Calculations on MgZr3N [Pmmm] (-2.4% uniaxial strain along [100]) with r²SCAN yield a lowest zone-center optical phonon frequency (negative if imaginary) of 126.0 cm⁻¹.